Computed values

DD-r²SCAN gives Sr substituting for Ga in monoclinic gallium sesquioxide (charge-state-specific ground-state geometry) (remark: not checked against measurements) an Ω_rel for q = -1 with EF at the valence-band maximum of 17.7 Å^3, a V_rel (q = -1, EF = CBM) of 10.5 Å^3, a dE_f/dε_∥ ((001) biaxial strain, tension positive, charge state -1, EF = E_VBM) of -357 meV/% and a dE^f/dε under [100] uniaxial tension, charge state -1, EF = EV of -70 meV/%.
DD-r²SCAN predicts that O substituting for N complexed with B substituting for Ga in GaN (gallium mononitride) (charge-state-specific ground-state geometry) (remark: not checked against measurements) has an Ω_rel for q = +1 with EF at the valence-band maximum of -8.3 Å^3, a V_rel (q = +1, EF = CBM) of -2.3 Å^3, a dE_f/dε_∥ ((001) biaxial strain, tension positive, charge state +1, EF = E_VBM) of 80 meV/%, a rate of change of the formation energy with uniaxial-stress tensile strain along [100], q = +1, Fermi energy at the valence band edge, lowest value over orientations of -12 meV/% and a max. dE_f/dε over orientations (uniaxial stress ∥ [100], tensile ε > 0, q = +1, EF = E_VBM) of 104 meV/%.
DD-r²SCAN gives vanadium substituting for Ga in InGaZnO₄ (indium gallium zinc oxide) (P2/m) (cation-ordered supercell, global-minimum configuration found per charge state) (remark: not checked against measurements) an Ω_rel at q = 0 of 2.1 Å^3.
HSE06 gives Zn on Si's site next to interstitial Cu in diamond cubic Si (Fd-3m) (in its lowest form at each charge) (remark: the spin is unsure) an Ω_rel for q = +1 with EF at the valence-band maximum of 9.3 Å^3, a V_rel (q = +1, EF = CBM) of 6.4 Å^3, a dE_f/dε_∥ ((001) biaxial strain, tension positive, charge state +1, EF = E_VBM) of -71 meV/%, a rate of change of the formation energy with uniaxial-stress tensile strain along [110], q = +1, Fermi energy at the valence band edge, lowest value over orientations of -68 meV/% and a max. dE_f/dε over orientations (uniaxial stress ∥ [110], tensile ε > 0, q = +1, EF = E_VBM) of 2 meV/%.
r2SCAN predicts that Ge substituting for In in bixbyite diindium trioxide (charge-state-specific ground-state geometry) (remark: not checked against measurements) has an Ω_rel for q = +1 with EF at the valence-band maximum of -10.2 Å^3, a V_rel (q = +1, EF = CBM) of -4.8 Å^3, a dE_f/dε_∥ ((001) biaxial strain, tension positive, charge state +1, EF = E_VBM) of 108 meV/%, a rate of change of the formation energy with uniaxial-stress tensile strain along [110], q = +1, Fermi energy at the valence band edge, lowest value over orientations of 19 meV/% and a max. dE_f/dε over orientations (uniaxial stress ∥ [110], tensile ε > 0, q = +1, EF = E_VBM) of 54 meV/%.
r2SCAN predicts that a Li substitutional in Mo (molybdenum) (remark: the same calculation in PBEsol missed its lab check) has a defect relaxation volume of -2.9 Å^3, a formation energy sensitivity to equibiaxial tensile strain in the (110) plane, ∂E_form/∂ε of 55 meV/% and a slope of defect formation energy vs. axial tensile strain, uniaxial stress in the [100] direction of 25 meV/%.
HSE06 predicts that Zr substituting for Mg in MgO (magnesium monoxide) (charge-state-specific ground-state geometry) (remark: not checked against measurements) has an Ω_rel for q = +2 with EF at the valence-band maximum of 10.2 Å^3, a V_rel (q = +2, EF = CBM) of 30.9 Å^3, a dE_f/dε_∥ ((001) biaxial strain, tension positive, charge state +2, EF = E_VBM) of -145 meV/% and a dE^f/dε under [110] uniaxial tension, charge state +2, EF = EV of -69 meV/%.
HSE06 predicts that interstitial Ge in 3C-SiC (F-43m) (in the lowest form on its migration path) (remark: not checked against measurements) has an Ω_rel for q = +4 with EF at the valence-band maximum of 12.2 Å^3 and a V_rel (q = +4, EF = CBM) of 10.6 Å^3.
r2SCAN predicts that Fe substituting for Ni in B2 nickel monoaluminide (remark: not checked against measurements) has a defect relaxation volume of 0.8 Å^3, a local moment of the impurity atom of 1.5 μ_B, a difference in total spin moment between the defective and perfect supercells, M(defect) − M(perfect) of 2.0 μ_B, a formation energy sensitivity to equibiaxial tensile strain in the (001) plane, ∂E_form/∂ε of -6 meV/% and a slope of defect formation energy vs. axial tensile strain, uniaxial stress in the [100] direction of -2 meV/%.
DD-r²SCAN predicts that Ni substituting for Hf in baddeleyite-type hafnium(IV) oxide (charge-state-specific ground-state geometry) (remark: the spin is unsure; not checked against measurements) has an Ω_rel at q = 0 of -0.7 Å^3.
r2SCAN gives a B interstitial defect in TiC (titanium(IV) carbide) (Fm3̄m) (most stable position, B coordination: 4 C + 4 Ti) (remark: rough, from a coarse k-mesh) a defect relaxation volume of 6.1 Å^3.
DD-r²SCAN predicts that an oxygen divacancy in theta-aluminum(III) oxide (charge-state-specific ground-state geometry) (remark: not checked against measurements) has an Ω_rel for q = -1 with EF at the valence-band maximum of -1.3 Å^3 and a V_rel (q = -1, EF = CBM) of -8.5 Å^3.
r2SCAN predicts that the nitrogen-vacancy (NV) center in cubic diamond (carbon) (charge-state-specific ground-state geometry) has an Ω_rel for q = +1 with EF at the valence-band maximum of -0.3 Å^3, a V_rel (q = +1, EF = CBM) of 0.6 Å^3, a dE_f/dε_∥ ((001) biaxial strain, tension positive, charge state +1, EF = E_VBM) of 13 meV/%, a rate of change of the formation energy with uniaxial-stress tensile strain along [110], q = +1, Fermi energy at the valence band edge, lowest value over orientations of -57 meV/% and a max. dE_f/dε over orientations (uniaxial stress ∥ [110], tensile ε > 0, q = +1, EF = E_VBM) of 70 meV/%.
r2SCAN gives a N vacancy complexed with Mg substituting for Al in AlN (aluminium nitride) (charge-state-specific ground-state geometry) (remark: not checked against measurements) an Ω_rel for q = +2 with EF at the valence-band maximum of 11.4 Å^3, a V_rel (q = +2, EF = CBM) of 24.9 Å^3, a dE_f/dε_∥ ((001) biaxial strain, tension positive, charge state +2, EF = E_VBM) of -81 meV/%, a rate of change of the formation energy with uniaxial-stress tensile strain along [100], q = +2, Fermi energy at the valence band edge, lowest value over orientations of -46 meV/% and a max. dE_f/dε over orientations (uniaxial stress ∥ [100], tensile ε > 0, q = +2, EF = E_VBM) of -21 meV/%.
r2SCAN predicts that interstitial He in α-quartz SiO2 (P3221) (in the lowest form on its migration path) (remark: not checked against measurements) has an Ω_rel at q = 0 of 9.9 Å^3.
r2SCAN predicts that a C interstitial defect in RuAl (ruthenium monoaluminide) (Pm3̄m) has a point-defect relaxation volume from a 216-site supercell calculation of 8.8 Å^3, a shortest defect–Al distance of 1.93 angstrom and a Bader charge of the C defect atom of -1.61 e.
DD-r²SCAN gives C on N's site in BN (F-43m) (in its lowest form at each charge) (remark: not checked against measurements) an Ω_rel for q = -1 with EF at the valence-band maximum of 2.2 Å^3, a V_rel (q = -1, EF = CBM) of 1.6 Å^3, a dE_f/dε_∥ ((001) biaxial strain, tension positive, charge state -1, EF = E_VBM) of -88 meV/% and a dE^f/dε under [110] uniaxial tension, charge state -1, EF = EV of -45 meV/%.
r2SCAN gives a H interstitial defect complexed with W substituting for Hf in HfZrO₄ (hafnium zirconate) (Pc) (alloy with ordered site occupancies, energetically preferred defect structure taken separately for each charge) (remark: not checked against measurements) an Ω_rel at q = 0 of -1.6 Å^3.
HSE06 predicts that F substituting for O complexed with Al substituting for Ti in anatase titanium(IV) oxide (I4₁/amd) (charge-state-specific ground-state geometry) (remark: not checked against measurements) has an Ω_rel at q = 0 of -2.3 Å^3, a slope of the defect formation energy versus biaxial strain in the (001) plane (tensile positive) for charge state 0 of 16 meV/%, a lowest slope of formation energy vs. tensile strain among defect orientations, uniaxial stress along [100], charge 0 of 2 meV/% and a dE_f/dε for uniaxial stress ∥ [100] (ε > 0 in tension, q = 0, max. over orientations) of 11 meV/%.
PBEsol gives Cr substituting for Al in θ-copper dialuminide (remark: not checked against measurements) a defect relaxation volume of -3.4 Å^3, a local moment of the impurity atom of 2.9 μ_B, a difference in total spin moment between the defective and perfect supercells, M(defect) − M(perfect) of 3.1 μ_B, a formation energy sensitivity to equibiaxial tensile strain in the (001) plane, ∂E_form/∂ε of -1 meV/% and a slope of defect formation energy vs. axial tensile strain, uniaxial stress in the [100] direction of 0 meV/%.
r2SCAN predicts that C trapped at a vacancy of Al in PtAl₂ (platinum dialuminide) (Fm3̄m) (C environment: 4 Al + 1 Pt, off-lattice host Pt) (remark: rough, from a coarse k-mesh) has a defect relaxation volume of -10.4 Å^3.
DD-r²SCAN gives Cu substituting for Ga in GaAs (gallium monoarsenide) (charge-state-specific ground-state geometry) an Ω_rel for q = -2 with EF at the valence-band maximum of -3.8 Å^3, a V_rel (q = -2, EF = CBM) of -40.3 Å^3, a dE_f/dε_∥ ((001) biaxial strain, tension positive, charge state -2, EF = E_VBM) of 20 meV/% and a dE^f/dε under [110] uniaxial tension, charge state -2, EF = EV of 10 meV/%.
r2SCAN gives C on N's site in Si2N2O (Cmc21) (in its lowest form at each charge) (remark: not checked against measurements) an Ω_rel for q = -1 with EF at the valence-band maximum of 7.8 Å^3, a V_rel (q = -1, EF = CBM) of -2.8 Å^3, a dE_f/dε_∥ ((001) biaxial strain, tension positive, charge state -1, EF = E_VBM) of -99 meV/% and a dE^f/dε under [100] uniaxial tension, charge state -1, EF = EV of -34 meV/%.
r2SCAN predicts that a Cl interstitial defect in rhombohedral perovskite lanthanum aluminium oxide (in the lowest-energy configuration along its migration path) (remark: rough, as the host's stress is far from linear; a rival form or path lies close; depends on the cell's size; not checked against measurements) has an Ω_rel for q = +1 with EF at the valence-band maximum of 27.3 Å^3 and a V_rel (q = +1, EF = CBM) of 26.4 Å^3.
r2SCAN predicts that Nb substituting for Sc in L12 scandium trialuminide (Pm3̄m) (remark: not checked against measurements) has a defect relaxation volume of -7.0 Å^3, a formation energy sensitivity to equibiaxial tensile strain in the (001) plane, ∂E_form/∂ε of 65 meV/% and a slope of defect formation energy vs. axial tensile strain, uniaxial stress in the [100] direction of 27 meV/%.
HSE06 gives Na substituting for Zn in ZnO (zinc monoxide) (charge-state-specific ground-state geometry) (remark: not checked against measurements) an Ω_rel for q = -1 with EF at the valence-band maximum of 4.9 Å^3, a V_rel (q = -1, EF = CBM) of 2.3 Å^3, a dE_f/dε_∥ ((001) biaxial strain, tension positive, charge state -1, EF = E_VBM) of -45 meV/% and a dE^f/dε under [100] uniaxial tension, charge state -1, EF = EV of -13 meV/%.
r2SCAN predicts that Re on Ti's site next to a vacancy of Ti in rock-salt TiN (Fm-3m) (in the lowest form on its migration path) (remark: a rival form or path lies close; not checked against measurements) has a defect relaxation volume of -2.4 Å^3.
HSE06 gives a Ta interstitial defect in beta-trisilicon tetranitride (charge-state-specific ground-state geometry) (remark: not checked against measurements) an Ω_rel for q = +1 with EF at the valence-band maximum of 3.7 Å^3 and a V_rel (q = +1, EF = CBM) of 5.9 Å^3.
r2SCAN gives an In vacancy in InP (indium monophosphide) (charge-state-specific ground-state geometry) an Ω_rel for q = -2 with EF at the valence-band maximum of -17.7 Å^3, a V_rel (q = -2, EF = CBM) of -45.1 Å^3, a dE_f/dε_∥ ((001) biaxial strain, tension positive, charge state -2, EF = E_VBM) of 69 meV/%, a rate of change of the formation energy with uniaxial-stress tensile strain along [110], q = -2, Fermi energy at the valence band edge, lowest value over orientations of 19 meV/% and a max. dE_f/dε over orientations (uniaxial stress ∥ [110], tensile ε > 0, q = -2, EF = E_VBM) of 49 meV/%.
DD-r²SCAN predicts that Ni substituting for Ge in rutile germanium(IV) oxide (P4₂/mnm) (charge-state-specific ground-state geometry) (remark: not checked against measurements) has an Ω_rel for q = -2 with EF at the valence-band maximum of 6.5 Å^3 and a V_rel (q = -2, EF = CBM) of -10.2 Å^3.
r2SCAN gives S hopping between interstitial positions in Pd (palladium) (Fm3̄m) (rate-limiting transition state for 3D diffusion, S adjacent to 4 Pd) (remark: run without spin, though r2SCAN would give the crystal moments; rough, from a coarse k-mesh) a defect relaxation volume of 22.7 Å^3.